Simulation summary

## PdNiAuIn (space group Pmmm, orthorhombic), neutral Au vacancy (V_Au), vs. pure elements, 32 atoms/cell
HSE06 hybrid DFT results
remark: doubtful: it includes the strain energy of another functional's geometry
formation enthalpy: 1.42 eV

## In₃Sn (space group P4/mmm, tetragonal), neutral In vacancy (V_In) (site 1 of 2), periodic cell with 32 atoms
DFT (PBEsol) results
remark: doubtful
density of states within about 0.4 eV of the Fermi energy: 0.485 states/eV per atom

## KH8N3 (space group C2221), neutral H vacancy (site 1 of 4), 48-atom cell
r2SCAN+D3(BJ) results
net spin magnetisation per cell: 1 μB
maximum site-projected spin moment: 0.297 μB

## Na2ScCrSe4 (space group P2/m), neutral Na vacancy (site 1 of 2), 32-atom cell, from the pure elements
HSE06 hybrid DFT results
remark: doubtful: it includes the strain energy of another functional's geometry
formation enthalpy: 2.75 eV

## Ti₂PdPt (space group C2/m, monoclinic)
mBEEF results
calculated electronic band gap: 0.00 eV

## HfAsP (space group P4/nmm, tetragonal), Hf-site Sc (Sc_Hf), sublattice concentration 1/8
HSE06 hybrid DFT results
remark: doubtful
ΔE_sub: -0.01 eV

## CmCl₃ (space group P6₃/m, hexagonal), (101̄0) facet, d_slab = 12.7 Å
HSE06 hybrid DFT results
conduction band minimum below the vacuum level: 3.15 eV

## Hf₃PtCu₂Zn₃ (space group P31m, trigonal), neutral interstitial C (Cᵢ), vs. pure elements, 27 atoms/cell
HSE06 hybrid DFT results
remark: doubtful: it includes the strain energy of another functional's geometry
formation enthalpy: 0.22 eV

## AgPS (space group Pnma), (100) surface, 11.8 Å film
HSE06 hybrid DFT results
calculated electronic band gap: 0.78 eV

## Ni2In3 (space group P-3m1), Zr substituting for In (11-fold site), 1 in 27
SevenNet-l3i5 (machine-learned potential) results
ΔE_sub: -0.37 eV

## Hf₅ZrC₄N₂ (space group P3m1, trigonal), C-site S (S_C) (site 1 of 4), sublattice concentration 1/16
HSE06 hybrid DFT results
density of states within about 0.4 eV of the Fermi energy: 0.161 states/eV per atom

## NaBa₃SbO₆ (space group R3̄c, rhombohedral), neutral Sb vacancy (V_Sb), periodic cell with 44 atoms
TPSS results
net spin magnetisation per cell: 5 μB
maximum site-projected spin moment: 0.601 μB

## InSb₃S₆ (space group P2₁/m, monoclinic)
DFT-LDA results
CBM effective mass: 0.40 mₑ

## CaV3Sb4 (space group Fmmm), W substituting for V (site 1 of 2), 1 in 12
DFT (PBEsol) results
ΔE_sub: 1.17 eV

## Co₃CuNi (space group Cm, monoclinic)
r2SCAN+rVV10 results
total magnetic moment per atom: 1.24 μ_B/atom

## CrZrTaC₃ (space group Imm2, orthorhombic), C-site Si (Si_C) (site 3 of 3), sublattice concentration 1/15
DFT (PBEsol) results
remark: doubtful: the result may have an error that comes from the set-up or the analysis
⟨dNN⟩ (dopant site, 6-fold coordination): 2.412 Å

## Al₈C₃N₄ (space group R3̄m, rhombohedral), N-site F (F_N) (site 2 of 2), sublattice concentration 1/12
r2SCAN meta-GGA results
lattice parameter a: 3.251 Å
c-axis length: 55.27 Å
relative variation of the volume per atom: 1.392 %

## Mo4AlS8 (space group I-4m2), (001) surface, 14.5 Å film
r2SCAN+D3(BJ) results
remark: doubtful
electron work function: 5.23 eV

## Sr₂CoReO₆ (space group P2₁/c, monoclinic), (010) facet, d_slab = 5.5 Å
r2SCAN meta-GGA results
remark: not the ground state
mean nearest-neighbor separation: 1.915 Å
distance between the top and bottom atomic planes of the slab: 5.723 Å
min. internuclear distance: 1.714 Å

## FeOs₂RuAl₈ (space group Pm, monoclinic)
r2SCAN meta-GGA results
cell volume per atom: 13.8 Å³ per atom

## Zr₈C₃N₄O (space group R3̄m, rhombohedral), C-site Si (Si_C), sublattice concentration 1/6
r2SCAN meta-GGA results
ΔE_sub: 3.74 eV

## Sn₃Se₄ (space group R3̄m, rhombohedral), neutral Sn vacancy (V_Sn) (site 1 of 2), periodic cell with 28 atoms
r2SCAN+rVV10 results
average outward movement of the atoms coordinating the defect site: -0.009 Å
largest host-atom relaxation distance: 0.270 Å

## FeCo7 (space group P-6m2), (11-20) surface, 4.9 Å film
r2SCAN meta-GGA results
remark: doubtful: the cells may differ in a second way, such as a distortion that only some of them made, so their differences needn't come from the stated change
specific surface energy: 2.39 J m-2

## CuAl2O4 (space group Fd-3m), Cl substituting for O, 3.12% Cl
HSE06 hybrid DFT results
density of states within about 0.4 eV of the Fermi energy: 0.000 states/eV per atom
net spin magnetisation per cell: 7 μB
maximum site-projected spin moment: 0.801 μB